DFT results

When Ge_Si in Ta2MoSi2 (space group P4/mbm) (1 in 12) is calculated with DFT (PBEsol), the DOS within ~0.4 eV of EF is 0.590 states/eV per atom.
We ran r2SCAN+D4 on KSrBr3 (space group R-3) and found that its theoretical widest DOS gap near the Fermi level EF is 5.258 eV and its theoretical ε(lowest unoccupied) − ε(highest occupied) is 5.258 eV.
When the (010) Au3Sb2 surface (space group Ibam) (17.0 Å film) is calculated with PET-OMAD-S (machine-learned potential), the surface energy γ is 0.45 J/m².
We ran r2SCAN meta-GGA on Ir_Pt in L12 CrPt3 (1 in 24) (remark: doubtful) and found that its substitution energy E_sub is 0.24 eV.
We ran GAM on MnNiSeS3 (space group Cm) (remark: doubtful: it includes the strain energy of another functional's geometry) and found that its E_f is 0.05 eV atom⁻¹.
We ran r2SCAN meta-GGA on Co_Mn in VMoMn4 (space group F-43m) (1 in 16) and found that its cell length a is 6.571 Å, its mean dopant-site bond length (CN = 6) is 2.347 Å and its relative change in volume per atom is -0.254 %.
We ran r2SCAN meta-GGA on Ba6Se3S2 (space group C2) and found that its density is 4.411 g/cm3, its mean nearest-neighbour (NN) spacing is 3.239 Å, its cell length a is 8.039 Å, its lattice constant b is 13.89 Å, its unit-cell edge length c is 8.049 Å and its lattice angle β of the conventional cell is 109.6 °.
When Ag_Nb (5-fold site) in BaNb4O6 (space group P4/mmm) (1 in 16) is calculated with r2SCAN meta-GGA, the DOS within ~0.4 eV of EF is 0.214 states/eV per atom.